Calculated properties

| Crystal | System | Method | Remark | Result |
|---|---|---|---|---|
| OH-terminated amorphous Ta2O5 (4.7 OH nm⁻²) | reaction O-H* + RuCp2 → O-Ru(C5H5)* + CpH (RuCp2 = bis(cyclopentadienyl)ruthenium), A = 1.27 nm² per cell | ωB97M-V//r2SCAN+rVV10 | not checked against measurements; one patch of a glass that a learned potential made; the slab has a lower form | ΔE, separated reactants → adsorbed products -0.02 eV; overall reaction energy, separated reactants to separated products 1.29 eV; E_des of the gaseous product 1.32 eV |
| H/Si0.5Ge0.5(100)-(2×1) with two H per dimer, one on each atom | C atom (in C12H15Ru; bonded to H, 2 C and Ru; one of 7 alike) of reacted (benzene)(1,3-cyclohexadiene)ruthenium (turned into C12H15Ru (with H from the slab, on Si)), surface coverage 0.82 nm⁻² | r2SCAN ΔSCF on r2SCAN+rVV10 geometries | not checked against measurements; one random arrangement of the alloy; other products may be lower | core-level C 1s binding-energy shift (relative to C bonded to H, 2 C and Ru in gaseous Ru(C6H6)(chd), 1.42, 1.43 and 2.13 Å from its heavy neighbours) -0.34 eV; initial-state part of the C 1s shift (relative to C bonded to H, 2 C and Ru in gaseous Ru(C6H6)(chd), 1.42, 1.43 and 2.13 Å from its heavy neighbours) 1.31 eV; final-state (screening) part of the C 1s shift (relative to C bonded to H, 2 C and Ru in gaseous Ru(C6H6)(chd), 1.42, 1.43 and 2.13 Å from its heavy neighbours) -1.65 eV |
| fluorine-terminated m-HfO2(-111) with a F surface density of 18.3 nm⁻² | reaction Hf* + 4 F* + 2 NH3(g) → Hf vacancy + HfF2(NH2)2(g) + 2 HF(g) at a top Hf atom (originally bonded to already come out onto the surface, 6.3 Å from its site, and has 6 F), surface: rebuilt, cell area: 1.31 nm² | HSE06-D3(BJ)//r2SCAN+rVV10 | r2SCAN+rVV10 missed its lab check on which materials etch; the surface has many rebuilt forms, and lower ones may exist; the surface is metastable, as it has a lower form | net reaction energy per atom removed 4.90 eV |
| tetragonal rutile SnO2 | Ti_Sn | r2SCAN meta-GGA | - | Bader charge of the Ti atom in charge state 0 2.41 e |
| interstitial N at the coincidence interface of C54 TiSi2(001) with Ti-terminated TiN(111) | most stable site, one solute atom per 1.38 nm², matched at 7:19 surface cells, rotated by 4.2°, TiN strained by -3.1% and -3.6%, with a the shortest axis and c the longest | r2SCAN meta-GGA | an idealized interface, with no sites tried inside the TiN; may not be fully relaxed; the host has moments that may be an artifact; the interface was relaxed in a higher electronic state | d_min(N-Si) at the N solute 1.85 Å; d_min(N-Ti) at the N solute 1.93 Å; net atomic charge of the N solute (Bader) -1.96 e; Voronoi atomic volume of segregated N 9.4 Å^3 |
| clean Cu(111) surface after addition of 13.7 H/nm² | recoil ejection of Cu from the surface, kick along the outward normal to the Cu atom, which has 9 Cu-Cu and 3 Cu-H bonds to the surface and lies 0.79 Å below the highest atom, 0.66 nm² cell at 0 K, one trajectory after a recoil of 5.653 eV | r2SCAN molecular dynamics | - | maximum restoring force F_max on Cu 2.40 eV/Å; height gained by the copper atom at the force maximum 2.37 Å; trajectory angle to the surface normal upon detachment of the copper 1 deg; E∥ of Cu as it clears the surface 0.00 eV; kinetic energy of the substrate when Cu clears the surface 0.20 eV; largest slab-atom displacement at the moment the ejected Cu comes clear 0.24 Å |
| aqueous half-reaction [MoOF(OH)2(H2O)2] + H⁺ + e⁻ ⇌ [MoF(OH)3(H2O)2] | - | ωB97M-V/C-PCM//B3LYP-D4 with no outer waters | the same calculation in ωB97M-V/SMD missed its lab check | standard reduction potential E° versus the standard hydrogen electrode -0.28 V |
| baddeleyite (ZrO2) | F_O-V_O complex, charge 0, spin 1/2, on the O site with 4 Zr at a mean 2.21 Å and the O site with 3 Zr at a mean 2.09 Å, about C1 symmetry, nucleus: Zr with 6 O at 2.06 to 2.26 Å, 3.34 Å from the atom with the most spin | HSE06 hybrid DFT | hardly checked against measurements for such a metal; much of the isotropic part may be the PAW potential's error; the isotropic part is numerically unsure by about 3 MHz; the orbital term is left out, and may be large; the isotropic part lacks core polarization | ⁹¹Zr isotropic hyperfine coupling constant -11.7 MHz |
| gas-phase reaction LaCp2Br → LaCp2 + Br | - | a collision-limit estimate on ωB97M(2)//PBE0-D3(BJ) | not checked against measurements | log₁₀ of the upper-bound high-pressure-limit rate coefficient in s⁻¹ at 200 °C -35.9; log₁₀ of the upper-bound high-pressure-limit rate coefficient in s⁻¹ at 300 °C -26.9; log₁₀ of the upper-bound high-pressure-limit rate coefficient in s⁻¹ at 400 °C -20.6 |
| wurtzite GaN with Gd on 25% of the cation sites | stress-free, one quasi-random Ga36Gd12N48 cell | DFT-LDA | not checked against measurements | k_t² 6.9 % |
| a single Cu adatom on W(110) with Ti in a quarter of its top layer | - | transition-state theory on r2SCAN+rVV10 | not checked against measurements; the added element's arrangement is assumed | single-path hopping rate in the most favourable direction at 25 °C 1700 s⁻¹; single-path hopping rate in the most favourable direction at 100 °C 110000 s⁻¹; single-path hopping rate in the most favourable direction at 250 °C 1.4e+07 s⁻¹; single-path hopping rate in the most favourable direction at 400 °C 2e+08 s⁻¹ |
| adsorbed (CH3)3CN on the (111) surface of molybdenum | in-plane cell area 1.2 nm² | RPBE//rev-vdW-DF2 | not checked against measurements; the surface itself rearranges; a forced packing, past saturation | Ē_f per adsorbate (θ = 5.8 nm⁻², zero of energy: CH4(g), NH3(g), H2(g)) 5.99 eV |